Computed values

Calculations on high-temperature hexagonal BaAl2O4 with r2SCAN+rVV10 yield a bulk modulus of 97 GPa.